Computed values

Formula & Space group & System & Method & Remark & Electron effective mass m* [m₀] \\
\hline
Li2CaNb2O7 & Cmcm & - & r²SCAN+rVV10 & - & 0.53 \\
Hf$_{2}$Sn$_{2}$S$_{5}$O$_{3}$ & Cm & - & GGA-PBE & - & 0.28 \\
Ga$_{4}$Te$_{5}$S & P1 & - & GGA-PBE & - & 0.17 \\
LaLu5ScAlO12 & Cm & - & GGA-PBE & - & 0.43 \\
HfZrTi2O8 & C222 & - & GGA-PBEsol & - & 0.74 \\
WMoTeSSe$_{2}$ & Pm & - & PBE+D3(BJ) & doubtful & 0.63 \\
InGaSe$_{2}$ & R3m & - & r²SCAN+D4 & - & 0.11 \\
Ge$_{2}$SnSiO$_{8}$ & Immm & - & rev-vdW-DF2 & - & 0.26 \\
MoSeTe & Cm & - & LDA & doubtful & 0.53 \\
MgZn$_{3}$Si$_{4}$O$_{12}$ & C2 & - & GGA-PBE & - & 0.43 \\
Ru$_{2}$Sb$_{2}$TeS & P2$_{1}$ & - & GGA-PBEsol & - & 0.62 \\
ZnSn$_{3}$O$_{4}$ & I4mm & freestanding sheet, number of layers: 3 & r²SCAN+D3(BJ)-ATM & - & 1.00 \\